DFT results

compound; symmetry; method; result
BaPtSb2; Cmcm; r²SCAN+rVV10; "average net Bader charge per Ba atom 1.30 e; average net Bader charge per Pt atom -1.05 e; average net Bader charge per Sb atom -0.12 e"
La2SiO5; P2_1/c; r2SCAN; energy separation ΔE to the next valence band 0.08 eV
Ba4Y2Cu6NiO15; Cm; r²SCAN+U; "logarithmic volume derivative of the magnetic moment 0.47; incompressibility K 121 GPa"
CsNaTcF6; P-31c; r2SCAN; spontaneous magnetization 0.19 T
ordered La3IrTe1.5Se0.5; C2/m; r²SCAN+rVV10; "mean atoms-in-molecules (AIM) basin volume for La 23.3 Å3; mean atoms-in-molecules (AIM) basin volume for Ir 34.3 Å3; mean atoms-in-molecules (AIM) basin volume for Te 42.2 Å3; mean atoms-in-molecules (AIM) basin volume for Se 33.8 Å3"
Ca2Ga2Se2S3; P-3m1; HSE06; "theoretical smallest direct gap 1.87 eV; theoretical band gap with SOC 1.84 eV"
Rb2FeCl4; I4/mmm; r²SCAN+U+rVV10; mean Fe spin moment together with the spin it induces in its surroundings 4 μB
SrAg2Zn4; I4/mmm; r2SCAN; density of states at the Fermi level 0.30 per eV per atom
NiMnCl4; P2/m; r²SCAN+U+rVV10; "zz component of the Ni electric-field-gradient tensor in its principal axis system -0.27 ×10²¹ V/m²; EFG asymmetry (Ni) 0.58; abs(C_Q) for Ni 1.07 MHz; highest-frequency Ni NQR line 0.565 MHz; zz component of the Mn electric-field-gradient tensor in its principal axis system -0.94 ×10²¹ V/m²; EFG asymmetry (Mn) 0.99"
Ba2SrSbN; P4/mmm; r²SCAN+rVV10; density of states at the Fermi level 0.042 per eV per atom
Cs2CaH2F2; I4/mmm; r2SCAN; "average net Bader charge per Cs atom 0.82 e; average net Bader charge per Ca atom 1.61 e; average net Bader charge per H atom -0.76 e; average net Bader charge per F atom -0.86 e"
LaPt2Si2; P4/nmm; r2SCAN; "zz component of the La electric-field-gradient tensor in its principal axis system 3.73 ×10²¹ V/m²; EFG asymmetry (La) 0.00; abs(C_Q) for La 18.6 MHz; highest-frequency La NQR line 3.99 MHz"
ZnZr4S8; R-3m; r2SCAN; "rigidity modulus 25.9 GPa; modulus of elasticity in tension 65.3 GPa; Poisson coefficient 0.26; volumetric mass density 4.05 g/cm³; incompressibility K 40.8 GPa; A^U 2.8"
C20H13IO2S; P-1; HSE06; "theoretical smallest direct gap 3.67 eV; theoretical band gap with SOC 3.64 eV; theoretical minimum direct band gap with spin-orbit coupling 3.66 eV"
In2HfS3; P21/m; r²SCAN+rVV10; "average net Bader charge per In atom 0.65 e; average net Bader charge per Hf atom 2.22 e; average net Bader charge per S atom -1.17 e"
Gd5Au2Sb; I4/mcm; r2SCAN; "Gd 5d PDOS at E_F (states/eV/Gd atom) 1.11; Gd 4f PDOS at E_F (states/eV/Gd atom) 0.033; Au 5d PDOS at E_F (states/eV/Au atom) 0.090; Sb 5s PDOS at E_F (states/eV/Sb atom) 0.024; Sb 5p PDOS at E_F (states/eV/Sb atom) 0.16"
Si2BAs; I-42d; HSE06; "theoretical smallest direct gap 0.63 eV; theoretical band gap with SOC 0.58 eV; theoretical minimum direct band gap with spin-orbit coupling 0.58 eV"
MoN; P6_3/mmc; r2SCAN; "free-carrier plasma energy without interband screening 6.84 eV; smallest eigenvalue of the unscreened plasma frequency tensor 3.50 eV; energy of the lowest plasmon mode 15.39 eV; plasmonic FOM (−Re ε/Im ε) at 633 nm 0.78; opaque-surface solar absorptance α_sol 32 %; visible transmittance T_vis at a film thickness of 10 nm 36 %"
CaAg3; Pmmn; r2SCAN; "visible transmittance T_vis at a film thickness of 10 nm 49 %; width of the photon-energy range with hyperbolic dispersion 0.00 eV; avg. Im ε_inter for λ from 800 to 2500 nm 33"
Zr6As2S; C2/m; r2SCAN; volume 20.1 Å³/atom
La2InGe2; Pbam; r2SCAN; "Ge–Ge nearest-neighbor distance 2.53 Å; distance between the nearest indium and germanium atoms 3.05 Å; distance between the nearest lanthanum and germanium atoms 3.12 Å"
Sr2NiAg; Amm2; r2SCAN; density of states at the Fermi level 0.52 per eV per atom
Ba3Rh2O7; I4/mmm; r2SCAN; "free-carrier plasma energy without interband screening 2.91 eV; smallest eigenvalue of the unscreened plasma frequency tensor 0.12 eV; opaque-surface solar absorptance α_sol 69 %; visible transmittance T_vis at a film thickness of 10 nm 59 %; width of the photon-energy range with hyperbolic dispersion 0.35 eV; avg. Im ε_inter for λ from 800 to 2500 nm 3.7"
Hf9Mo4P; P6_3/mmc; r2SCAN; "average net Bader charge per Hf atom 0.83 e; average net Bader charge per Mo atom -1.34 e; average net Bader charge per P atom -2.13 e"